DFT results

1. gas-phase dissociative ionization e⁻ + AuMe2(PMe3) → AuMe(PMe3)⁺ + CH3 + 2 e⁻: r2SCAN-D4//ωB97X-D3(BJ) (remark: not checked against measurements) thermochemical threshold energy at 0 K 7.82 eV
2. glassy SiO₂, one triplet O2 molecule, at the minimum-energy site of one simulation cell, centre 3.25 Å from the closest atom of the guest-free glass, closest contact O···O = 3.23 Å: PBE0-D3(BJ) on r2SCAN+rVV10 geometries (remark: not checked against measurements; a learned potential made the glass; the search can miss sites where the gas takes an electron or reacts) solution energy (from the free gas, negative if bound) -0.24 eV